According to DFT (PBE), the (100) facet of ZrGa₃ (I4/mmm) (5.9 Å thin film) has an avg. NN distance rNN of 2.760 Å, a separation of the film's two opposite outermost atomic planes of 3.926 Å and a closest atom–atom distance of 2.751 Å.

At the SevenNet-0 (machine-learned potential) level, the (100) surface of YNi2Si2 (I4/mmm) (7.9 Å film) shows a surface energy σ of 1.35 J/m^2.

According to PW91, a sheet of Sn₃GeTe₄Se₄ has a density of states within about 0.4 eV of the Fermi energy of 0.445 states/eV per atom.

According to DFT (PBE), bunsenite (nickelous oxide) (remark: not the ground state; doubtful) has a density of states within about 0.2 eV of the Fermi energy of 0.562 states/eV per atom and an average Fermi velocity of 2.885 10⁵ m/s.

At the r2SCAN+rVV10 level, the (001) facet of beta-antimony dioxide (9.2 Å thin film) shows a work function Φ of 5.28 eV.

At the DFT (LDA) level, ordered W₀.₅Mo₀.₅N (Imm2) shows a density of states within about 0.2 eV of the Fermi energy of 0.525 states/eV per atom and an average Fermi velocity of 5.838 10⁵ m/s.

At the DFT (PBE) level, the (0001) facet of hexagonal gadolinium trichloride (6.1 Å thin film) shows an avg. NN distance rNN of 2.724 Å, a separation of the film's two opposite outermost atomic planes of 4.588 Å and a closest atom–atom distance of 2.665 Å.

At the DFT (PBEsol) level, a neutral interstitial O atom in luzonite-type Ga₀.₇₅In₀.₂₅P (P4̄3m) (calculated in a cell of 32 atoms) shows a largest atomic shift in the host crystal of 0.450 Å.

According to HSE03, the (110) facet of roquesite (copper indium disulfide) (7.8 Å thin film) has an electron affinity of 4.13 eV. Experimentally, CuInS2 (chalcopyrite, I-42d) has an electron affinity of 4.04 eV.

At the DFT (PBE) level, Pd at a substitutional site in fcc copper (site fraction 1/27) (remark: doubtful) shows a substitutional energy of -0.48 eV.

According to DFT (PBEsol), a Cu dopant on a Zn site in ordered Cd₀.₅Zn₀.₅O (P3m1) ((0001) biaxial strain ε∥ = -2.4% (ordered-cell indexing), 1 of 9 sublattice sites) has a substitutional energy of 2.59 eV.

According to DFT (PBEsol), the (101̄0) facet of 2H-Si₀.₅Ge₀.₅ (H-passivated thin film, t = 6.8 Å) has an ionisation energy of 4.45 eV.